{"formula": "OTiZr₃", "sg": "Pm3̄m, cubic", "xc": "r2SCAN", "Zr 4d partial density of states at the Fermi level per eV per Zr atom": 0.62, "Ti 3d partial density of states at the Fermi level per eV per Ti atom": 1.42, "O 2p partial density of states at the Fermi level per eV per O atom": 0.034}
{"formula": "B₃FeMn", "sg": "Cmcm, orthorhombic", "xc": "r2SCAN", "ρλ along the worst axis [×10⁻¹⁶ Ω m²]": 36.1}
{"formula": "AgGa3Al12", "sg": "P4/mmm", "xc": "r2SCAN", "density of states at the Fermi energy [per eV per atom]": 0.36}
{"formula": "Au₂OSr₄", "sg": "I4/mmm, tetragonal", "xc": "r2SCAN", "Sr 4d partial density of states at the Fermi level per eV per Sr atom": 0.39, "Au 5d partial density of states at the Fermi level per eV per Au atom": 0.022, "O 2p partial density of states at the Fermi level per eV per O atom": 0.037}
{"formula": "Ga₆Mg₂Y", "sg": "P6/mmm, hexagonal", "xc": "r2SCAN", "principal EFG component V_zz at the Ga site [×10²¹ V/m²]": -6.08, "Ga quadrupolar asymmetry parameter η_Q": 0.98, "magnitude of e²qQ/h at the Ga site [MHz]": 25.1, "highest nuclear quadrupole resonance frequency of gallium [MHz]": 14.4}
{"formula": "O₆SbSr₃", "sg": "R3̄, rhombohedral", "xc": "HSE06", "largest sphere-integrated O moment magnitude [Bohr magnetons]": 0.16}
{"formula": "KNa4Br5", "sg": "C2/m", "xc": "r²SCAN+rVV10", "hole effective mass along b [m_e]": 2.6, "hole effective mass at 6° from the normal to the ab plane [m_e]": 2.9, "valence-band hole effective mass at an angle of 6° to a [m_e]": 3.0}
{"formula": "AsCaI", "sg": "P2₁/m, monoclinic", "xc": "r²SCAN+rVV10", "Ca 3d partial density of states at the Fermi level per eV per Ca atom": 0.076, "As 4s partial density of states at the Fermi level per eV per As atom": 0.005, "As 4p partial density of states at the Fermi level per eV per As atom": 0.11, "I 5p partial density of states at the Fermi level per eV per I atom": 0.002}